Computed values

silicon (100) surface, 2×1 dimer reconstruction, with one hydrogen atom on each dimer atom, reaction Si-H* + Ru(EtCp)(dmpd) → Si-Ru(EtCp)* + Hdmpd (Ru(EtCp)(dmpd) = (2,4-dimethylpentadienyl)(ethylcyclopentadienyl)ruthenium), 1.18 nm² of surface per supercell by optB88-vdW//r2SCAN+rVV10 (remark: not checked against measurements) => adsorbed-product state energy with respect to the isolated reactants -0.76 eV, ΔE_rxn (separated reactants → separated products) 0.96 eV, product desorption energy 1.72 eV
amorphous SiO2 with 4.1 OH per nm², carrying the product of O-H* + Ru(dmpd)2 → O-Ru(dmpd)* + Hdmpd, reaction Ru(dmpd)* + H2 → RuH* + Hdmpd, 1.45 nm² cell by ωB97M-V//r2SCAN+rVV10 (remark: not checked against measurements; one patch of a glass that a learned potential made; the precursor's own reaction is doubtful; the slab has a lower form) => adsorbed-product state energy with respect to the isolated reactants -0.40 eV, ΔE_rxn (separated reactants → separated products) 2.01 eV, product desorption energy 2.41 eV
dissociation of adsorbed MoO₂(NH₃)Br into adsorbed MoO₂(NH₃) and Br on Mo/N-terminated β-Mo₂N(001) by optB88-vdW//rev-vdW-DF2 (remark: this method puts whole depositions too far uphill) => energy of reaction with all species adsorbed separately -0.47 eV
the reaction Si(CH3)3* → Si(CH3)2* + CH3* on Ir(111) by RPBE//rev-vdW-DF2 (remark: not checked against measurements) => energy of reaction with all species adsorbed separately -0.42 eV